First-principles data

Compound & System & Theory & Average lateral strain [%] \\
\hline
famatinite Cu3SbS4 & uniaxial strain ε = +0.8% along [110] & DFT (r2SCAN) & -0.261 \\